Simulation summary

According to r2SCAN with HSE06 band edges, B-site Be in rhombohedral BaSb2B2O7 (space group No. 155) (remark: further charges may be stable) has an E(0/1-) - E_VBM of 0.78 eV and an E_CBM - E(0/1-) of 2.81 eV.
According to HSE, Zn vacancy in ZnSnF6 (space group R-3) has an E(0/2-) - E_VBM of 1.73 eV and an E_CBM - E(0/2-) of 4.63 eV.
According to r2SCAN with HSE06 band edges, Al on S's site in MgAl2S4 (space group Pnma) (site 4c at 0.07 0.25 0.77) (remark: further charges may be stable) has an E(0/1-) - E_VBM of 3.27 eV, an E_CBM - E(0/1-) of 0.79 eV, an E(1-/2-) - E_VBM of 3.61 eV, an E_CBM - E(1-/2-) of 0.45 eV, an E(2-/3-) - E_VBM of 3.83 eV and an E_CBM - E(2-/3-) of 0.23 eV.
According to r2SCAN with HSE06 band edges, interstitial Mg in brannerite-type MgV2O6 (remark: further charges may be stable) has an E(2+/1+) - E_VBM of 2.81 eV and an E_CBM - E(2+/1+) of 1.35 eV.
At the r2SCAN with HSE06 band edges level, interstitial Cd in Ca9CdO10 (space group C2/m) (remark: further charges may be stable) shows an E(2+/1+) - E_VBM of 4.19 eV, an E_CBM - E(2+/1+) of 0.90 eV, an E(1+/0) - E_VBM of 4.31 eV and an E_CBM - E(1+/0) of 0.78 eV.
At the r2SCAN with HSE06 band edges level, O-site F in cubic Li2Mg2P3O9N (space group No. 198) (crystallographic site 12b, atomic coordinates (0.01, 0.89, 0.21)) shows an E(1+/1-) - E_VBM of 4.25 eV and an E_CBM - E(1+/1-) of 3.21 eV.
At the DD-RSH-CAM level, interstitial Ba in orthorhombic ordered Ba0.75Sr0.25O (space group No. 65) (remark: further charges may be stable) shows an E(2+/1+) - E_VBM of 4.72 eV, an E_CBM - E(2+/1+) of 0.00 eV, an E(1+/0) - E_VBM of 4.72 eV and an E_CBM - E(1+/0) of 0.00 eV.
According to r2SCAN with HSE06 band edges, Ge-site Al in tetragonal AgCuHgGeS4 (space group No. 82) has an E(0/1-) - E_VBM of 0.04 eV and an E_CBM - E(0/1-) of 0.99 eV.
According to DD-RSH-CAM, Se on W's site in WMoSe4 (space group P-6m2) (remark: further charges may be stable) has an E(0/1-) - E_VBM of 0.97 eV and an E_CBM - E(0/1-) of 0.45 eV.
According to r2SCAN with HSE06 band edges, Ni on W's site in Sr2CaWO6 (space group P21/c) (remark: further charges may be stable) has an E(1-/2-) - E_VBM of 1.70 eV, an E_CBM - E(1-/2-) of 2.93 eV, an E(2-/3-) - E_VBM of 3.76 eV, an E_CBM - E(2-/3-) of 0.87 eV, an E(3-/4-) - E_VBM of 4.15 eV and an E_CBM - E(3-/4-) of 0.48 eV.
According to r2SCAN+rVV10 with HSE06 band edges, Te vacancy in Ag2CdSiTeSe3 (space group Cm) has an E(2+/0) - E_VBM of 0.04 eV, an E_CBM - E(2+/0) of 1.17 eV, an E(0/1-) - E_VBM of 1.03 eV, an E_CBM - E(0/1-) of 0.18 eV, an E(1-/2-) - E_VBM of 1.08 eV and an E_CBM - E(1-/2-) of 0.13 eV.
At the r2SCAN+rVV10 with HSE06 band edges level, F on Te's site in Sr3TeS2 (space group Immm) shows an E(1+/0) - E_VBM of 2.25 eV and an E_CBM - E(1+/0) of 0.40 eV.